Calculated properties

[r2SCAN on HSE06 geometries] hexagonal La₂O₃, Hf substituting for La paired with Sr substituting for La, charge +1, spin 1/2, about C1 symmetry, nucleus: La with 7 O at 2.33 to 2.75 Å, 2.66 Å from the atom with the most spin (remark: a lower, rearranged state exists): Voronoi spin population of the atom = 0.008 electrons
[r2SCAN on HSE06 geometries] polar orthorhombic HfO₂ in Pca2₁, Al substituting for Hf paired with an O-site vacancy, charge +2, spin 1/2, on the O site with 4 Hf at a mean 2.18 Å, about C1 symmetry, nucleus: Hf with 7 O at 2.04 to 2.50 Å, 2.5 Å from the atom with the most spin (remark: the electron may be partly the host's own): Voronoi spin population of the atom = -0.005 electrons